Crystal, Symmetry, System, Theory, Quadrupole splitting (Ir) [mm/s], Field gradient Vzz (Ir) [×10²¹ V/m²], Field gradient's asymmetry (Ir)
Sc3IrPd2, P4/mmm, Mössbauer signal from 193Ir nuclei, DFT (r2SCAN), 0.17, 1.10, 0.00
Zr4IrZn3, Pmmm, Mössbauer signal from 193Ir nuclei, DFT (r2SCAN), 2.18, 13.1, 0.71